Simulation summary

A neutral Cs vacancy in Cs2ReFBr5 (I4mm) (36-atom cell) was studied in DFT-PBEsol (remark: not the ground state), where its total magnetization of the cell equals 11 Bohr magnetons and its largest atomic spin magnetic moment equals 1.367 Bohr magnetons.
Within DFT (r2SCAN), substitutional Zr on the vanadium site in shcherbinaite (V₂O₅) (1-in-8 replacement) is found to have a total magnetization of the cell of 1 Bohr magnetons and a largest atomic spin magnetic moment of 0.823 Bohr magnetons.
Within DFT (r2SCAN), substitutional Ga on the Cu site in B2 CuPd (doped with 6.25% gallium) is found to have a near-Fermi-level density of states (DOS, window half-width ≈ 0.4 eV) of 0.596 states/eV per atom.
Within WC, a (110) slab of AlZnY₂ (P4/mmm) (5.0 Å thick) (remark: doubtful: it includes the strain energy of another functional's geometry) is found to have a surface energy per unit area of 1.40 J/m2.
Co₈IrFe₅ (Amm2) was studied in DFT-PBEsol, where its near-Fermi-level density of states (DOS, window half-width ≈ 0.4 eV) equals 1.210 states/eV per atom, its spin polarisation near the Fermi level equals -23.93 %, its largest atomic spin magnetic moment equals 2.520 Bohr magnetons and its mixing enthalpy with respect to I4/mmm Ir₃Co₄ and I4/mmm Fe₃Co₄ equals -9.409 meV/atom.
Within r2SCAN+D3(BJ), an atomically thin sheet of ordered Zr₀.₇₅Ti₀.₂₅Te₂ (R3̄m) (2 monolayers) is found to have an average nearest-neighbor distance of 2.844 Å, a thickness d from the bottommost to the topmost atom of 10.55 Å and an avg. interlayer spacing of 6.952 Å.
Within DFT (r2SCAN), Y₄AsP₂ (P2₁/m) is found to have a unit-cell parameter a of 3.991 Å, a lattice parameter b of 13.26 Å and a cell length c of 6.819 Å.
A (001) slab of Ag₂K₂GeS₄ (Fddd) (15.5 Å thick) was studied in DFT (r2SCAN), where its electron affinity (EA) equals 2.68 eV.
Within DFT (r2SCAN), a (101̄0) slab of RhLiSe₂ (P3̄m1) (16.3 Å thick) is found to have an E_vac − E_VBM of 5.35 eV.
Within DFT (r2SCAN), PdSrSi₂Ge (C2) is found to have a density ρ of 5.571 g/cm³, an average nearest-neighbor distance of 2.625 Å, a mean interatomic distance between silicon and its 4 nearest neighbouring atoms of 2.551 Å and a mean interatomic distance between germanium and its 4 nearest neighbouring atoms of 2.542 Å.
Within DFT-PBEsol, Sc at a substitutional site in fcc Rh (1-in-27 replacement) is found to have a ΔE_sub of -2.01 eV.
Within DFT (r2SCAN), substitutional Se on the Sn site in SnS₂ (I4₁/amd) (1-in-8 replacement) is found to have a unit-cell parameter a of 7.358 Å, a cell length c of 10.38 Å, a mean dopant-site bond length (CN = 6) of 2.546 Å and a relative change in volume per atom of -1.109 %.
Within DFT (r2SCAN), Ni₅GeSi (P4/mmm) is found to have a unit-cell parameter a of 3.618 Å and a cell length c of 6.136 Å.
Within DFT-PBEsol, Ba3Zn2Sn2Pb2 (Cm) is found to have a formation energy from the elements of -0.51 eV per atom.
A (100) slab of RaPo₃ (P4/mbm) (8.2 Å thick) was studied in DFT-PBEsol, where its electron affinity (EA) equals 4.04 eV.
Sb substituting for S (5-fold site) in SrSnS3 (Cmcm) (1 in 18) was studied in PBEsol+D3(BJ) (remark: doubtful: the moment doesn't fit the electron count, so bands are partly filled on this k-mesh), where its calculated gap between the highest occupied and lowest unoccupied levels equals 0.000 eV.